ordered Hf0.75Zr0.25Fe (P4/mmm, tetragonal) | r²SCAN | bulk modulus 146 GPa
BaLa5S8 (I-4, tetragonal) | r²SCAN | bulk modulus 70 GPa
ScMo2B2 (P4/mbm, tetragonal) | r²SCAN | bulk modulus 229 GPa
MnNiRh4Ga2 (P4/mmm) | r²SCAN | bulk modulus 211 GPa
Yb5Fe4Al17Si6 (P4/mmm, tetragonal) | r²SCAN | bulk modulus 91 GPa
Ni5Te (P-62m, hexagonal) | r²SCAN | bulk modulus 181 GPa
CuNiIrS4 (Imma, orthorhombic) | r²SCAN | bulk modulus 118 GPa
C18H12CrF6 (P-1, triclinic) | r2SCAN+rVV10 | bulk modulus 12 GPa